Computed values

With DFT (r2SCAN), we obtain for KRbAuBr3I (space group Pm) an average I-site bond length (first coordination sphere) of 2.714 Å.
With r2SCAN+D3(BJ), we obtain for AlSI (space group C2/m) an average I-site bond length (first coordination sphere) of 2.468 Å.